* CdTe, complex formed by a chlorine-for-tellurium substitution and a gallium-for-cadmium substitution: HSE06 hybrid DFT (remark: shallow levels aren't counted) maximum stable charge 2 e, lowest stable q 0 e